Simulation summary

zinc-blende Si<sub>0.5</sub>Ge<sub>0.5</sub> (F-43m), interstitial vanadium atom, an ordered alloy, charge +1, spin 2, about Td symmetry, nucleus: V with 4 Si at 2.51 Å and 6 Ge at 2.80 to 2.82 Å, part of the defect and with the most spin | DD-PBE0 on HSE06 geometries (remark: the ground state is unsure; a mean over unlike nuclei or directions) | net spin on the atom (in its Voronoi cell) 2.624 electrons
ordered Hf<sub>0.5</sub>Zr<sub>0.5</sub>O<sub>2</sub> (Pc), substitutional yttrium on the hafnium site complexed with substitutional tantalum on the hafnium site, polar orthorhombic phase, Hf and Zr in alternate (001) planes, charge +1, spin 1/2, about C1 symmetry, nucleus: Ta with 7 O at 1.93 to 2.20 Å, part of the defect, 4.32 Å from the atom with the most spin | HSE06 (remark: a lower, rearranged state exists) | net spin on the atom (in its Voronoi cell) -0.001 electrons | net d spin on the atom (in its PAW sphere) -0.001 electrons